Computed values

[r2SCAN] CaRu gate electrode on a-HfO2 (remark: a learned potential made the glass): work function of the separated electrode = 2.786 eV, unrelaxed W_ad = 2.548 J/m2
[r2SCAN] crystalline Ti3MoN4 on amorphous HfO2 with 7 O/nm² between them (remark: a learned potential made the glass): work function of the separated electrode = 6.156 eV
[r2SCAN] Cr3Ag on amorphous Al2O3 (remark: a learned potential made the glass): work function of the separated electrode = 3.936 eV, unrelaxed W_ad = 0.918 J/m2
[r2SCAN] crystalline W on amorphous Al2O3 with 4.5 O/nm² between them (remark: a learned potential made the glass): work function of the separated electrode = 5.546 eV, unrelaxed W_ad = 3.298 J/m2
[r2SCAN] crystalline CdTi on amorphous Al2O3 with 2 O/nm² between them (remark: a learned potential made the glass): work function of the separated electrode = 4.137 eV, unrelaxed W_ad = 2.805 J/m2
[r2SCAN] Zr3Ru gate electrode on a-HfSiO4 (remark: a learned potential made the glass): work function of the separated electrode = 3.193 eV, unrelaxed W_ad = 2.884 J/m2
[r2SCAN] Re3Nb gate electrode on a-ZrO2 (remark: a learned potential made the glass): work function of the separated electrode = 4.019 eV, unrelaxed W_ad = 3.133 J/m2
[r2SCAN] crystalline Cu3Ru gate electrode on a-Al2O3, with 2 interfacial O atoms per nm² (remark: a learned potential made the glass): work function of the separated electrode = 5.550 eV, unrelaxed W_ad = 1.810 J/m2
[r2SCAN] crystalline Ag3Cu gate electrode on a-ZrO2, with 4.5 interfacial O atoms per nm² (remark: a learned potential made the glass): work function of the separated electrode = 5.676 eV, unrelaxed W_ad = 2.977 J/m2
[r2SCAN] crystalline MoAlC2 gate electrode on a-HfO2, with 2 interfacial O atoms per nm² (remark: a learned potential made the glass): work function of the separated electrode = 4.902 eV, unrelaxed W_ad = 3.184 J/m2
[r2SCAN] crystalline Pt3Ti gate electrode on a-HfO2, with 7 interfacial O atoms per nm² (remark: a learned potential made the glass): work function of the separated electrode = 5.334 eV, unrelaxed W_ad = 3.226 J/m2
[r2SCAN] largely disordered PbTa gate electrode on a-ZrO2, with 4.5 interfacial O atoms per nm² (remark: a learned potential made the glass): work function of the separated electrode = 4.500 eV
[r2SCAN] FeZn gate electrode on a-Al2O3 (remark: a learned potential made the glass): work function of the separated electrode = 4.057 eV, unrelaxed W_ad = 0.800 J/m2
[r2SCAN] crystalline MoYN2 on amorphous Al2O3 with 4.5 O/nm² between them (remark: a learned potential made the glass): work function of the separated electrode = 4.043 eV
[r2SCAN] crystalline TiZrC2 gate electrode on a-ZrO2, with 2 interfacial O atoms per nm² (remark: a learned potential made the glass): work function of the separated electrode = 4.597 eV, unrelaxed W_ad = 4.537 J/m2
[r2SCAN] crystalline Ta gate electrode on a-HfO2, with 7 interfacial O atoms per nm² (remark: a learned potential made the glass): work function of the separated electrode = 4.826 eV, unrelaxed W_ad = 2.080 J/m2
[r2SCAN] largely disordered CdTi gate electrode on a-HfO2, with 4.5 interfacial O atoms per nm² (remark: a learned potential made the glass): work function of the separated electrode = 3.980 eV
[r2SCAN] crystalline Mo3V gate electrode on a-Al2O3, with 4.5 interfacial O atoms per nm² (remark: a learned potential made the glass): work function of the separated electrode = 5.168 eV, unrelaxed W_ad = 2.495 J/m2
[r2SCAN] crystalline Ni3Al gate electrode on a-HfSiO4 (remark: a learned potential made the glass): work function of the separated electrode = 4.778 eV, unrelaxed W_ad = 1.069 J/m2
[r2SCAN] crystalline Au3Ta gate electrode on a-HfO2, with 7 interfacial O atoms per nm² (remark: a learned potential made the glass): work function of the separated electrode = 5.752 eV, unrelaxed W_ad = 3.890 J/m2
[r2SCAN] largely disordered TlW gate electrode on a-ZrO2, with 7 interfacial O atoms per nm² (remark: a learned potential made the glass): work function of the separated electrode = 4.187 eV
[r2SCAN] largely disordered TlZr on amorphous ZrO2 (remark: a learned potential made the glass): work function of the separated electrode = 3.524 eV, unrelaxed W_ad = 2.989 J/m2
[r2SCAN] Cu on amorphous Al2O3 (remark: a learned potential made the glass): work function of the separated electrode = 4.297 eV, unrelaxed W_ad = 1.104 J/m2
[r2SCAN] AuZr gate electrode on a-HfO2 (remark: a learned potential made the glass): work function of the separated electrode = 3.468 eV, unrelaxed W_ad = 3.118 J/m2